Computed values

A Ta atom (in C8H20N2OTa; bonded to 2 N and O, and to O of the surface) of the adsorbed product of the step O-Ta(NtBu)(NEt2)2* + H2O → O-Ta(NtBu)(NEt2)(OH)* + HNEt2 (earlier: Ta(NtBu)(NEt2)3 binds at O-H and loses NEt2 as HNEt2) on amorphous Ta2O5 surface with OH at an areal density of 4.7 nm⁻² (coverage 0.79 per nm²) was studied in r2SCAN ΔSCF on r2SCAN+rVV10 geometries (remark: its lab check passed, but had no case like this; one small patch, and a learned potential made the glass; the surface is metastable, as it has a lower form; its calibration, in a metal, may not carry over; the product may have lower forms; less sure for a transition metal in a compound), where its BE(Ta 4f7/2) relative to E_vac of the surface prior to adsorption (single-line experimental calibration) equals 29.55 eV. Within r2SCAN+rVV10, an isolated W adatom on strained Pt(111) (in-plane ε_xx = ε_yy = −3%) (remark: not checked against measurements; the program warned about an electronic state) is found to have a ΔE_hop, easy direction of 0.167 eV and an E_exch, barrier for swapping with a top-layer atom of 0.713 eV. Chlorine atoms randomly occupying silicon lattice sites in RuSi (ruthenium monosilicide) (#221) (6.1 per 100 lattice sites, or 12% of the Si sites, atoms at rest, averaged over directions) was studied in r2SCAN + Kubo-Greenwood on PBEsol geometries, where its ρ_0 equals 93.2 micro-ohm cm and its ρ_res/c (c = defect concentration) equals 15 μΩ cm per % of sites. Within r²SCAN, an O atom (bonded to 4 Zn; 2.80 Å from the defect) at an O vacancy holding one H (charge +1; as H on metal; the missing O was bonded to 1 In and 3 Zn; nearest metals Zn at 1.8 Å, Zn at 2.0 Å, In at 2.4 Å, Zn at 2.5 Å and Zn at 3.0 Å) in amorphous In-Zn oxide (In:Zn = 1:3) (remark: not checked against measurements; a learned potential made the glass; without the cell's charged background, about 0.2 eV higher per unit of positive charge; with the core hole its sign may differ) is found to have an initial-state chemical shift of the O 1s binding energy from its mean in the defect-free film of -0.18 eV and a ΔE_B(O 1s, initial state) with respect to the same site in the defect-free cell of 0.19 eV. Within r²SCAN, a suspended (100)-oriented film, 0.8 nm in thickness, of CuAl2 (copper dialuminide) (#140) (8 atomic layers, both faces Al-terminated and cut 1.09 Å above the next Al layer, with 3.5 H atoms/nm² adsorbed in an ordered layer on the top face) is found to have a relaxed interlayer distance between layers 1 and 2 from the top of 0.926 Å, a relaxed interlayer distance between layers 2 and 3 from the top of 0.888 Å and a relaxed interlayer distance between layers 3 and 4 from the top of 0.994 Å. The magnesium–zirconium complex (Mg_Hf–Zr_Hf) in baddeleyite-type hafnium oxide (charge -1, spin 1/2, about C1 symmetry, nucleus: Zr with 7 O at 1.97 to 2.32 Å, part of the defect, 4.33 Å from the atom with the most spin) was studied in PBEsol on HSE06 geometries (remark: this charge is never the stable one; the isotropic part is numerically unsure by about 3 MHz; the isotropic part lacks core polarization), where its a_iso(⁹¹Zr) equals -0.36 MHz. Within ωB97M-V//r2SCAN+rVV10, the ligand transfer F* + SiFCl3 → Cl* + SiF2Cl2, which hands Cl to a top Al atom (originally bonded to 3 O and 3 F) on fluorinated α-Al2O3(0001), with 15.3 F per nm² (1.37 nm² cell) (remark: not checked against measurements; a surface atom is also pulled from its site; the product has a lower form) is found to have an energy of the separated products relative to the separated reactants of 2.65 eV and a desorption energy of the volatile product of 0.92 eV. Mo in place of one Al atom 2.9 Å below the Al-terminated NiAl(100) surface was studied in rev-vdW-DF2, where its Mo z-coordinate relative to the top atoms of the clean slab (positive towards vacuum) equals -2.80 Å, its Mo off-centering distance equals 0.06 Å, its shortest Mo–Ni distance equals 2.54 Å, its shortest Mo–Al distance equals 2.83 Å, its Bader net atomic charge Q(Mo) equals 0.30 e and its maximum host-atom displacement equals 0.10 Å. Within RPBE on r2SCAN geometries, Ir migration by the vacancy mechanism in TaN (P-6m2) (on Ta's site, paired with a vacancy of Ta) (remark: not checked against measurements; may not be converged with the cell's size) is found to have a solute–vacancy binding enthalpy at 0 K (positive when the pair is bound) of 1.83 eV. Within HSE06 on r2SCAN+rVV10 geometries, polar orthorhombic (Pca21) Hf0.5Zr0.5O2 with Sc on 12.5% of the cation sites and compensating vacancies on 3.12% of the O sites ((001) film at +2% biaxial strain, one quasi-random Hf14Zr14Sc4O62 cell, lowest unconstrained path found for polarization reversal in 32 formula units) is found to have a calculated VBM–CBM gap (at the transition state) of 5.38 eV. indium diffusion along the CSL heterointerface of Ir(111) and O-terminated low-quartz SiO2(0001) (matched at 13:4 surface cells, rotated by 13.9°, SiO2 strained by -0.4% and -0.4%) was studied in RPBE (remark: the same calculation in r2SCAN missed its lab check; an idealized interface), where its In–V pair migration energy along [-101] (Ir sites) equals 2.53 eV and its In–V pair migration energy along [1-21] (Ir sites) equals 2.53 eV. The beryllium–sulfur complex (Be_Si–S_C) in 4H-silicon carbide (#186) (4H polytype, charge +1, spin 1/2, on the hexagonal site of Si and the quasi-cubic site of C, about C1 symmetry, nucleus: Si with 4 C at 1.87 to 1.89 Å, 1.87 Å from the atom with the most spin, the lower in isotropic coupling's size of 2 such) was studied in HSE06 (remark: the isotropic part lacks core polarization), where its isotropic HFCC of ²⁹Si equals 24.2 MHz and its ²⁹Si anisotropic HFCC A_aniso (A∥ = A_iso + 2A_aniso) equals 0.57 MHz. Mn diffusion along the coincidence interface of Cu(111) with bcc Ta(110) (matched at 14:10 surface cells, rotated by 10.2°, Ta strained by 3.1% and -2.7%) was studied in RPBE (remark: the same calculation in r2SCAN missed its lab check; an idealized interface), where its energy penalty for substitutional occupancy by Mn relative to its most stable state there equals 0.00 eV, its relative energy of the substitutional Mn–vacancy pair on Cu sites, referenced to the most stable Mn state there equals 0.54 eV and its energy difference between the Mn interstitial or interstitialcy and the most stable state of Mn there equals 1.19 eV. the cleavage of the Si–Si bond in the Si cluster model SiH2(SiH3)-SiH3 by aqueous OH⁻ (no further explicit waters, etchant at 1 mol/L, associative path) was studied in r2SCAN-D4/SMD//B3LYP-D4 (remark: this method missed its lab check; the change with temperature is unreliable; with so few waters the barrier may be far off), where its log₁₀(k_TST/s⁻¹) per bond (80 °C, [etchant] = 1 M) equals 8.2. Within RPBE//rev-vdW-DF2, *CH3OH → *CH3O + *H on PF3*-precovered Mo(110), 3.6 PF3* nm⁻² (1.12 nm² cell) is found to have a forward activation barrier from the adsorbed reactant of 0.42 eV, a reverse barrier referenced to the products adsorbed separately of 1.65 eV and a change in apparent activation energy relative to the clean surface, both measured from the gas phase of -0.14 eV. an As vacancy near the interface of pseudomorphic In0.5Ga0.5P on GaAs(001) (2.1 Å into the GaAs from interface 1, at a site bonded to 4 Ga) was studied in r²SCAN (remark: one site in one model; shallow levels aren't counted; the defect moves or rebonds away from this site), where its stable charge state at the VBM of GaAs equals 1 e and its thermodynamically stable charge state at E_F = E_CBM in GaAs equals -3 e.